Simulation summary

RPBE//r2SCAN+rVV10 predicts that the reaction O-H* + VCl4 → O-VCl3* + HCl (first ligand exchange) on hydroxylated (101) surface of α-cristobalite SiO2, 4.9 OH nm⁻², all single silanols (1.63 nm² cell) (remark: r2SCAN+rVV10 missed its lab check on barriers) has a surface reaction barrier from the adsorbed reactant, E_act of 0.70 eV, an ETS relative to separated reactants of 0.94 eV, an Ea,rev (from adsorbed products) of 0.37 eV and an overall activation energy, largest rise from any state to a later one, with desorption included of 0.94 eV.

ωB97M-V//r2SCAN+rVV10 gives the reaction N-Zr(NEtMe)3* + NH3 → N-Zr(NH2)(NEtMe)2* + HNEtMe (co-reactant's ligand exchange; following N-H* + Zr(NEtMe)4 → N-Zr(NEtMe)3* + HNEtMe; the grafted Zr is bonded to one NH and one NH2 of the surface) on β-Si3N4(0001) surface with 6.0 NH2/nm² and 6.0 NH/nm² (1.50 nm² cell) (remark: r2SCAN+rVV10 missed its lab check on barriers) a surface reaction barrier from the adsorbed reactant, E_act of 1.05 eV, an ETS relative to separated reactants of 0.43 eV and an Ea,rev (from adsorbed products) of 0.39 eV.

rev-vdW-DF2//r2SCAN+rVV10 gives the etch step (*As)2(*AsBr)GaBr → the surface without it + GaBr(g) (GaBr leaving; once the site has reacted with 1 Br2) on bare (110) surface of GaAs (1.35 nm² cell) (remark: not checked against measurements; a spin crossing wasn't calculated; a structure isn't fully relaxed; it's only for a move to another site; the saddle may be that of another motion) an activation energy of 2.07 eV and an Ea,rev (from adsorbed products) of 0.98 eV.

r2SCAN+rVV10 predicts that the reaction Sn(NMe2)4 → Sn(NMe2)3* + NMe2* (dissociative adsorption) on bare wurtzite ZnO(10-10) (1.34 nm² cell) (remark: this method missed its lab check on barriers; a lower path may exist; crowded by its periodic images; the saddle may be that of another motion) has a surface reaction barrier from the adsorbed reactant, E_act of 1.58 eV and an ETS relative to separated reactants of -2.01 eV.

rev-vdW-DF2//r2SCAN+rVV10 gives the reaction PH3(g) + Cl* → PH2* + HCl(g) (exchange with a surface group; the molecule's H atom bonds to the surface group's Cl atom, and the rest of the molecule stays on the surface) at a surface In atom on otherwise clean InSb(110) (a neighbouring Sb bears H, 1.80 nm² cell) (remark: not checked against measurements; the barrier may be largely the molecule's release from another site; the saddle may be that of another motion) a surface reaction barrier from the adsorbed reactant, E_act of 1.15 eV, an ETS relative to separated reactants of 0.47 eV, an Ea,rev (from adsorbed products) of 0.04 eV and an overall activation energy, largest rise from any state to a later one, with desorption included of 1.59 eV.

r2SCAN+rVV10 predicts that the reaction F* + H* → HF(g) (recombinative desorption) at an adatom and the nearest rest atom (Ge-F and Ge-H) on otherwise clean Si(111)-(2×2) with adatoms (1.54 nm² cell) (remark: this method missed its lab check on barriers) has an activation energy of 1.76 eV and an Ea,rev (from adsorbed products) of 0.39 eV.

RPBE//r2SCAN+rVV10 predicts that the etch step (*Si)GeBr3 + H(g) → *Si• + GeHBr3(g) (H• breaking the last Ge-Si back bond, from the Ge side) on Si(111) with every top Si atom bearing a single H (1.15 nm² cell) (remark: r2SCAN+rVV10 missed its lab check on barriers; semilocal DFT tends to lower or remove radicals' barriers) has a forward activation barrier starting from the adsorbed reactant of 0.29 eV and a transition state energy with respect to the separated reactants of 0.36 eV.

HSE06-D3(BJ)//r2SCAN+rVV10 with a ωB97M-V cluster correction predicts that the etch step (*Ge)(*GeH)2Ge• + C2F6(g) → (*Ge)(*GeH)2GeF + CF3(CF2)(g) (the dangling bond taking F from C2F6) on Ge(110), with one H on each top Ge atom (1.36 nm² cell) (remark: r2SCAN+rVV10 missed its lab check on barriers; semilocal DFT tends to lower or remove radicals' barriers) has an E(TS) − E(adsorbed reactants) of 1.73 eV, a TS energy relative to isolated reactants of 1.56 eV, an Ea,rev (from adsorbed products) of 1.22 eV and an overall activation energy (maximum energy rise from any state to any later state, desorption included) of 1.73 eV.

HSE06-D3(BJ)//r2SCAN+rVV10 predicts that the reaction O-H* + Si2Cl6 → O-Si(SiCl3)Cl2* + HCl (first ligand exchange; SiCl3 = trichlorosilyl) on OH-terminated amorphous Al2O3 (7.2 OH/nm²) (1.11 nm² cell) (remark: r2SCAN+rVV10 missed its lab check on barriers; a higher saddle may lie on the way; one patch of a glass that a learned potential made; other bonds change too) has a surface reaction barrier from the adsorbed reactant, E_act of 0.20 eV, an ETS relative to separated reactants of -1.38 eV, an Ea,rev (from adsorbed products) of 0.55 eV and an overall activation energy, largest rise from any state to a later one, with desorption included of 0.46 eV.

ωB97M-V//r2SCAN+rVV10 predicts that the ligand transfer F* + AlCl(CH3)2 → Cl* + AlF(CH3)2, which hands Cl to a top Zr atom (originally bonded to 6 F) on glassy ZrF4 (1.39 nm² cell) (remark: r2SCAN+rVV10 missed its lab check on barriers; a higher saddle may lie on the way; a lower path may exist; one site of one small amorphous model) has a forward activation barrier starting from the adsorbed reactant of 0.52 eV, a transition state energy with respect to the separated reactants of -1.08 eV and a reverse activation barrier relative to the adsorbed products of 0.41 eV.

rev-vdW-DF2//r2SCAN+rVV10 gives the reaction O-H* + InEt3 → O-InEt2* + C2H6 (first ligand exchange) on hydroxylated rutile SnO2(110), with 4.7 terminal OH and 4.7 bridging OH per nm² (1.29 nm² cell) (remark: r2SCAN+rVV10 missed its lab check on barriers; a lower path may exist; charge probably enters the slab's conduction band, so it's sensitive to the k-mesh and method; other bonds change too; sensitive to the slab's thickness) a surface reaction barrier from the adsorbed reactant, E_act of 0.41 eV and an overall activation energy, largest rise from any state to a later one, with desorption included of 0.41 eV.

r2SCAN+rVV10 predicts that the etch step CCl4(g) → CCl3 (on 1 Si) + Cl (on 1 Si), where the CCl3 is held only through its Cl, with no bond from its C to the surface (CCl4 breaking its C-Cl bond) on bare 4H-SiC(11-20) (1.07 nm² cell) (remark: not checked against measurements) has a forward activation barrier starting from the adsorbed reactant of 0.04 eV, a transition state energy with respect to the separated reactants of -0.82 eV and an Ea,overall (largest rise from any state to a later one) of 0.04 eV.